formula  symmetry  system  theory  result
BiTeS  C2/m  (001) surface, 22.5 Å film  DFT (PBEsol)  mean nearest-neighbour (NN) spacing 2.653 angstrom; film thickness t from the outermost nuclear positions 19.84 angstrom; shortest interatomic contact 2.546 angstrom
Mg-Ti-Au compound MgTiAu4  -  slab model of the (010) surface, approximately 9 Å in thickness, {001}-oriented in the parent tetragonal frame, copper in place of the outermost gold  DFT (PBEsol)  mean nearest-neighbour (NN) spacing 2.634 angstrom; thickness d from the bottommost to the topmost atom 6.771 angstrom; distance from a substituted site to the nearest host atom in the film 2.601 angstrom
Ba-Sc-Al compound BaSc4Al5  P4/mmm  (101) surface plane, thickness t = 13.6 Å  r2SCAN meta-GGA  mean nearest-neighbour (NN) spacing 2.931 angstrom; film thickness t from the outermost nuclear positions 12.85 angstrom; shortest interatomic contact 2.798 angstrom
Ta3V2C5 (tantalum vanadium carbide)  -  slab model of the (100) surface, ~9 Å thick ({211} of the parent cubic lattice), outermost Ta replaced by W  DFT (PBEsol)  mean nearest-neighbour (NN) spacing 1.998 angstrom; thickness d from the bottommost to the topmost atom 7.573 angstrom; distance from a substituted site to the nearest host atom in the film 1.887 angstrom
Zr-Ag-Zn compound Zr4AgZn  P4/mmm  (110) surface plane, thickness t = 4.6 Å  r2SCAN meta-GGA  mean nearest-neighbour (NN) spacing 2.847 angstrom; film thickness t from the outermost nuclear positions 3.081 angstrom; shortest interatomic contact 2.845 angstrom
Co2PtSi2 (cobalt platinum silicide)  -  slab model of the (100) surface, ca. 13 Å thick, in the ordered crystal's own setting, outermost Co sites occupied by Ir  DFT (PBEsol)  mean nearest-neighbour (NN) spacing 2.359 angstrom; thickness d from the bottommost to the topmost atom 11.98 angstrom; distance from a substituted site to the nearest host atom in the film 2.389 angstrom
Ca-Mg-Y-Zn compound CaMgYZn  P4mm  (110) surface plane, thickness t = 5.0 Å  r2SCAN meta-GGA  mean nearest-neighbour (NN) spacing 2.996 angstrom; film thickness t from the outermost nuclear positions 2.921 angstrom; shortest interatomic contact 2.862 angstrom
Cs3Rb2I5 (cesium rubidium iodide)  -  slab model of the (100) surface, ~8 Å thick ({211} of the parent cubic lattice), outermost Cs replaced by K  DFT (PBEsol)  mean nearest-neighbour (NN) spacing 3.370 angstrom; thickness d from the bottommost to the topmost atom 5.459 angstrom; distance from a substituted site to the nearest host atom in the film 3.264 angstrom
Sc3Au2Cu  P4/mmm  (101) surface, 6.3 Å film  r2SCAN meta-GGA  mean nearest-neighbour (NN) spacing 2.680 angstrom; film thickness t from the outermost nuclear positions 5.504 angstrom; shortest interatomic contact 2.447 angstrom
NiS2 (nickel disulfide)  P21/c  isolated sheet, 2 layers thick  r2SCAN+rVV10  mean nearest-neighbour (NN) spacing 2.134 angstrom; thickness d from the bottommost to the topmost atom 4.583 angstrom; average interlayer spacing 3.388 angstrom
Co-Ag-Cu compound Co2AgCu  I4/mmm  (100) surface plane, thickness t = 3.6 Å  r2SCAN meta-GGA  mean nearest-neighbour (NN) spacing 2.397 angstrom; film thickness t from the outermost nuclear positions 2.719 angstrom; shortest interatomic contact 2.251 angstrom
HfTiTe4 (hafnium titanium telluride)  Imma  (110) surface plane, thickness t = 8.3 Å  r2SCAN meta-GGA  mean nearest-neighbour (NN) spacing 2.744 angstrom; film thickness t from the outermost nuclear positions 6.247 angstrom; shortest interatomic contact 2.669 angstrom